r²SCAN+rVV10 predicts that a Cl atom (bonded to 3 Mo of the surface; one of 2 alike) of reacted SOCl2 (split into S (on Mo), O (on Mo) and 2 × Cl (on Mo)) on bare (110)-oriented molybdenum surface (0.89 nm⁻² coverage) (remark: other products may be lower) has a shortest bond length Cl-Mo (to the surface) of 2.51 Å, a longest bond length Cl-Mo (to the surface) of 2.58 Å and a height above the adsorbate-free surface's top heavy atom of 1.9 Å.